SrMn3(P2O7)2 in P21/c, at 300 K / r2SCAN+U / κ_lat 2.4 W/(m K) / isotope-pure lattice thermal conductivity (LTC) 2.4 W/(m K) / lattice thermal conductivity of a polycrystal with 100 nm grains 1.9 W/(m K) / phonon thermal diffusivity Dph 1.0 mm²/s / isochoric heat capacity per unit volume 2.27 MJ/(m³ K) / heat-capacity-weighted mean anharmonic linewidth relative to frequency (%) 2.3
SnRb2As2 in Ibam, electrons as charge carriers / HSE06 + SOC / 900 K Seebeck coefficient when doped to 1e+18 carriers per cubic centimeter -638 uV/K / 900 K Seebeck coefficient when doped to 1e+19 carriers per cubic centimeter -445 uV/K / 900 K Seebeck coefficient when doped to 1e+20 carriers per cubic centimeter -280 uV/K / 900 K Seebeck coefficient when doped to 1e+21 carriers per cubic centimeter -147 uV/K
eta carbide (Fe2C) / PBEsol / 300 K current-weighted mean free path of conduction electrons 6.1 nm / current polarization (j_maj − j_min)/(j_maj + j_min) 48 %
ZnCdTeSe in R3m, mobile holes (h⁺) / r2SCAN + SOC / highest power factor normalised by the relaxation time at 300 K 4.9 ×10¹⁰ W/(m K² s) / highest power factor normalised by the relaxation time at 600 K 15 ×10¹⁰ W/(m K² s) / highest power factor normalised by the relaxation time at 900 K 27 ×10¹⁰ W/(m K² s)
AlGaSrS4 in P4/nbm, electrons as charge carriers / HSE06 + SOC / 300 K Seebeck coefficient when doped to 1e+18 carriers per cubic centimeter -378 uV/K / 300 K Seebeck coefficient when doped to 1e+19 carriers per cubic centimeter -190 uV/K / 300 K Seebeck coefficient when doped to 1e+20 carriers per cubic centimeter -58 uV/K
Be5Te3Se2 in I-4m2 / r²SCAN / static relative permittivity 8.1
Ba2ZrTiS6 in R-3m / r²SCAN (remark: has imaginary modes; without LO-TO splitting) / maximum zone-center phonon frequency (no LO-TO splitting) 455 cm-1
UFeBa2O6 in Fm-3m, temperature: 600 K / r2SCAN+U / cutoff frequency for 50% of the phonon heat transport 78 cm-1 / cutoff frequency for 90% of the phonon heat transport 320 cm-1
LiHSO4 in P21/c, electrons as charge carriers / r2SCAN + SOC / 300 K Seebeck coefficient when doped to 1e+18 carriers per cubic centimeter -429 uV/K / 300 K Seebeck coefficient when doped to 1e+19 carriers per cubic centimeter -236 uV/K / 300 K Seebeck coefficient when doped to 1e+20 carriers per cubic centimeter -81 uV/K
La2OSeF2 in R-3m, electrons as charge carriers / HSE06 + SOC / 600 K Seebeck coefficient when doped to 1e+18 carriers per cubic centimeter -641 uV/K / 600 K Seebeck coefficient when doped to 1e+19 carriers per cubic centimeter -442 uV/K / 600 K Seebeck coefficient when doped to 1e+20 carriers per cubic centimeter -246 uV/K / 600 K Seebeck coefficient when doped to 1e+21 carriers per cubic centimeter -74 uV/K
Ag7Pd in Fm-3m / r²SCAN / plasma frequency 6.6 eV / root-mean-square Fermi velocity 1.21 ×10⁶ m/s / Allen–Dynes logarithmically averaged phonon energy 12 meV / ħω̄_2 14 meV / λ⟨ω²⟩ 18 meV² / λ-weighted median phonon energy 14 meV
Mo2Zn9Ga3 in P-3m1 / r²SCAN / a-axis plasma energy 4.0 eV / plasma frequency ωp along c 4.4 eV